SnPbSi6 [P-42m]; GFN1-xTB (tight binding) (remark: without LO-TO splitting); ω_max(Γ) 426 cm^-1
BiSbS3 [No. 160]; MACE-MPA-0+D3(BJ) (machine-learned potential) (remark: without LO-TO splitting); ω_max(Γ) 277 cm^-1